Calculated properties

CaVP2O7 (P-1)
functional: r2SCAN+U
ρ: 3.43 g/cc
E_compound − E_competing phases: 0 meV/atom